Q: What does DFT-r2SCAN give for Ag on an interstitial site at the Shockley partial with a 90° angle between Burgers vector and dislocation line in cubic Si (elemental silicon) (Fd-3m) (Burgers vector 1/6⟨112⟩, line along ⟨110⟩, glide plane (111), core structure: glide set, with the double-period reconstruction, one defect per 15.4 Å of line)?
A: The Ag nearest-neighbour distance at the dislocation core (q = +1) is 2.50 Å, the Löwdin Q(Ag), core site, charge state +1 is 0.78 e, the distance r from the core center, most stable site, charge state +1 is 1.5 Å and the excess Voronoi cell volume in the defect-free core at its preferred segregation site (charge state +1) is 1.7 %.

Task: estimate the DFT-r2SCAN result for an extra Ag atom in H-free amorphous silicon oxycarbide with 9% C (charge -1, mean over cells' lowest sites) (remark: this method missed its lab check; the glass is a bond-switching model).
Answer: NN distance around Ag 2.29 Å